Simulation summary

compound & space group & system & theory & result \\
\hline
TaCoAl5 & P4/mmm & Cu substituting for Co, 1 in 4 & HSE06 & near-Fermi-level density of states (DOS, window half-width ≈ 0.4 eV) 0.367 states/eV per atom \\
Zr₈In₂C₃N₃ & P3̄m1, #164 & Pb-for-Zr substitution (next to 6 C), 1 out of 24 & r2SCAN+SOC & near-Fermi-level density of states (DOS, window half-width ≈ 0.4 eV) 0.306 states/eV per atom \\
HfTi3Co2Au2 & Cm & - & r2SCAN & near-Fermi-level density of states (DOS, window half-width ≈ 0.4 eV) 0.750 states/eV per atom; excess enthalpy over a mechanical mixture of P21/m Hf₂CoAu and P21/m Ti₂CoAu 18.24 meV/atom \\
YCu4Zn2 & I4/mmm & neutral Cu vacancy, 28-atom cell & TM & near-Fermi-level density of states (DOS, window half-width ≈ 0.4 eV) 0.438 states/eV per atom \\
YScHf₂P₄ & P2/m, #10 & neutral Hf on the Sc site, supercell size: 32 atoms & PBEsol & near-Fermi-level density of states (DOS, window half-width ≈ 0.4 eV) 0.343 states/eV per atom \\
Sn₂GeTe₄ & C2/m, #12 & - & HISS+SOC & near-Fermi-level density of states (DOS, window half-width ≈ 0.4 eV) 0.320 states/eV per atom \\
TiAl₃ & C2/m, #12 & - & r2SCAN+SOC & near-Fermi-level density of states (DOS, window half-width ≈ 0.4 eV) 0.499 states/eV per atom \\
Ti2Pd2Ni2InAl & P-4m2 & - & HSEsol & near-Fermi-level density of states (DOS, window half-width ≈ 0.4 eV) 0.541 states/eV per atom \\